Within DFT (r2SCAN), a hydrogen interstitial in Cu3Au-type Mg3In is found to have an E_bind (single H interstitial) of -0.14 eV, a ΔV on adding one H atom of -0.4 Å3 and a change in total cell magnetisation on addition of one hydrogen atom of 0.00 Bohr magnetons.
Within DFT (r2SCAN), interstitial H in Co2Si (Pnma) is found to have an E_bind (single H interstitial) of -0.58 eV, a ΔV on adding one H atom of 2.3 Å3, a change in total cell magnetisation on addition of one hydrogen atom of -0.36 Bohr magnetons and a loss of net moment upon insertion of a single hydrogen atom of 0.36 Bohr magnetons.
Interstitial H in LaCrO3 (Pnma) was studied in r²SCAN+U, where its E_bind (single H interstitial) equals -2.46 eV, its ΔV on adding one H atom equals 10.9 Å3 and its change in total cell magnetisation on addition of one hydrogen atom equals 1 Bohr magnetons.
A hydrogen interstitial in CaNi4B (P6/mmm) was studied in DFT (PBEsol), where its E_bind (single H interstitial) equals 0.61 eV, its ΔV on adding one H atom equals 2.3 Å3 and its change in total cell magnetisation on addition of one hydrogen atom equals 0.00 Bohr magnetons.